According to PBE, the (110) surface of CsRbGeF6 (F-43m) (9.5 Å film) has a theoretical band-gap energy of 5.8 eV. According to LDA, an ordered Ga₀.₈Al₀.₂Sb(100) slab (Imm2, no. 44) (slab thickness = 4.3 Å) has a surface energy σ of 0.6 J m⁻².